Simulation summary

| crystal | space group | case | theory | remark | surface energy γ [J/m^2] |
|---|---|---|---|---|---|
| RbAlPH(11-20) surface | P6_3mc | 5.9 Å film | PBEsol | - | 0.55 |
| Ti2Ni3Si4(110) surface | Cmce | 7.0 Å film | BEEF-vdW | doubtful: it includes the strain energy of another functional's geometry | 1.86 |
| Ta5Ru6Pt(001) surface | Immm | 12.7 Å film | optPBE-vdW | doubtful: it includes the strain energy of another functional's geometry | 2.71 |
| UPS(100) surface | P4/nmm | 14.8 Å film | r²SCAN | doubtful: it includes the strain energy of another functional's geometry | 1.11 |
| AgBiSF2(100) surface | Cmcm | 7.6 Å film | r2SCAN+SOC | doubtful: it includes the strain energy of another functional's geometry | 0.23 |
| HfAg(001) surface | P4/nmm | 13.1 Å film | PBEsol | - | 2.86 |
| MgRh2(10-10) surface | P6_3/mmc | 4.4 Å film | HSE12 | doubtful: it includes the strain energy of another functional's geometry | 1.76 |
| Nb4B2SnS(11-20) surface | P-6m2 | 6.6 Å film | PET-MAD-S 1.6 (machine-learned potential) | - | 2.52 |
| Sr4SnP(101) surface | P4/mmm | 8.7 Å film | SevenNet-0 (machine-learned potential) | - | 0.26 |
| Mn4FeNi5 | C2/m | (110) surface, 7.7 Å film | HSEsol | doubtful: it includes the strain energy of another functional's geometry | 2.10 |
| Cu2ZnSiS3Se(010) surface | Cm | 7.4 Å film | PBEsol | - | 0.60 |
| CoNiInSb(100) surface | P2_1 | 4.9 Å film | HSE12s | doubtful: it includes the strain energy of another functional's geometry | -0.86 |